r²SCAN run on Th27As2O51 (space group #119) finished: E_f = -3.98 eV per atom
r2SCAN+D4 run on HfS2 (space group #186) finished: E_f = -1.81 eV per atom
r2SCAN+rVV10 run on GaAsO4 (space group #14) finished: E_f = -1.71 eV per atom [measured: GaAsO4 (P3121): formation enthalpy = -240.6 kcal/mol, or -1.739 eV/atom (298 K)]
r2SCAN+rVV10 run on beta-V2O5 (space group #11) finished: E_f = -2.49 eV per atom [measured: V2O5 (Pmmn): formation enthalpy = -1600 kJ/mol (298 K)]
r²SCAN run on Gd2Ni2In (space group Cmmm) finished: E_f = -0.48 eV per atom
r²SCAN run on Zn2GeO4 (space group #122) finished: E_f = -1.74 eV per atom
r²SCAN run on Na2TiTeO6 (space group #146) finished: E_f = -2.13 eV per atom
r²SCAN run on Ni2SbTe2 (space group #194) finished: E_f = -0.27 eV per atom
r²SCAN run on YZrPd2 (space group #59) finished: E_f = -0.77 eV per atom
r²SCAN run on ZrZn2Al (space group #123) finished: E_f = -0.43 eV per atom
r2SCAN+rVV10 run on Y4CuSe3 (space group #139) finished: E_f = -1.58 eV per atom
r²SCAN run on LiMgTa4O12 (space group #47) finished: E_f = -2.91 eV per atom
r²SCAN run on Hf4CS (space group #187) finished: E_f = -0.96 eV per atom
GGA-PBE run on B2 OsSi finished: E_f = -0.33 eV per atom [measured: OsSi (P213): formation enthalpy = -65.2 kJ/mol, or -0.338 eV/atom (298 K)]
r2SCAN+rVV10 run on wurtzite GaP (space group #186) finished: E_f = -0.51 eV per atom [measured: GaP (zincblende, F-43m): formation enthalpy = -102.5 kJ/mol, or -0.5312 eV/atom (300 K)]
GGA-PBEsol run on KNa2VO4 (space group #121) finished: E_f = -2.19 eV per atom